DFT results

Al12Rh3Ir (Imm2, orthorhombic) by DFT-r2SCAN → mean atomic volume 15.2 Å³ per atom
CdAsP (C2), at 1 GPa by DFT-r2SCAN → electronic DOS in a window of about ±0.2 eV centered on the Fermi energy 0.292 states/eV per atom